Calculated properties

| formula | functional | remark | thermochemical threshold energy at 0 K [eV] |
|---|---|---|---|
| the gas-phase dissociative ionization e⁻ + Bi(NMe2)2 → Bi(NMe2) + NMe2⁺ (rearranged) + 2 e⁻ | B2GP-PLYP-D3(BJ)//ωB97X-D3(BJ) | not checked against measurements; a ground state's spin is unsure | 7.20 |